Computed values

With r2SCAN+rVV10, we obtain for a film of InP(110) on ZnSnAs₂(110) a work of separation of 1.63 J/m², a shortest distance across of 2.33 Å and an interface dipole of -0.0465 eV.